We ran r2SCAN with half a core hole on an O atom (neighbours Ga at 1.82 Å (which has 4 O), Ga at 1.94 Å (5 O), Ga at 1.96 Å (5 O); 2.17 Å from the defect) at an O vacancy (charge +2; the missing O was bonded to 2 In and 1 Ga; nearest metals Ga at 2.1 Å, In at 2.2 Å, In at 2.4 Å, Ga at 2.9 Å and Ga at 3.4 Å) in non-crystalline In-Ga oxide of metal composition In:Ga = 1:2 (broadening = 1 eV, energy calibrated to expt. ZnO peak) (remark: such values missed their lab check; a learned potential made the glass) and found that its onset of the O K-edge absorption (where the cross-section reaches 0.25 Mb) is 533.07 eV, its centroid of the O K-edge absorption (over 528 to 548 eV) is 539.25 eV, its peak energy of the O K-edge absorption (1st of 3 peaks) is 536.8 eV, its peak energy of the O K-edge absorption (2nd of 3 peaks) is 540.9 eV and its peak energy of the O K-edge absorption (3rd of 3 peaks) is 545.7 eV. When an O atom (neighbours Ga at 1.88 Å (which has 5 O), In at 2.01 Å (5 O), In at 2.09 Å (6 O)) in amorphous InGaZnO4 (cooled at 270 K/ps) (defect-free, quenched sample 8, rearranged to a lower form, 1 eV broadening, energy scale calibrated to ZnO's measured peak) is calculated with r2SCAN with a full core hole (remark: such values missed their lab check; a learned potential made the glass), the onset of the O K-edge absorption (where the cross-section reaches 0.25 Mb) is 531.22 eV, the centroid of the O K-edge absorption (over 528 to 548 eV) is 538.77 eV, the peak energy of the O K-edge absorption (1st of 4 peaks) is 532.4 eV, the peak energy of the O K-edge absorption (2nd of 4 peaks) is 534.8 eV, the peak energy of the O K-edge absorption (3rd of 4 peaks) is 538.7 eV and the peak energy of the O K-edge absorption (4th of 4 peaks) is 545.3 eV.